a-InGaZnO₄ (low density, 5.24 g/cc), O atom (bonded to 2 In, 1 Ga and 1 Zn; 2.74 Å from the defect) at an O vacancy (charge +2; the missing O was bonded to 1 In, 1 Ga and 1 Zn; nearest metals In at 2.2 Å, Zn at 2.7 Å, Ga at 2.8 Å, Zn at 3.0 Å and Zn at 3.2 Å) | DFT (r2SCAN) (remark: such values missed their lab check; a learned potential made the glass) | C_Q (e²qQ/h) of ¹⁷O: 3.40 MHz | EFG asymmetry parameter η: 0.42